Simulation summary

As1 Hf4 N2 S1 (P-6m2); DFT-PBEsol; room-temperature resistivity: 28.0 μΩ cm
Cd1 Mg5 O8 Zn2 (P4/mmm), P = 10 GPa; DD-r2SCANH; calculated smallest valence-to-conduction band gap at the same k-point: 5.920 eV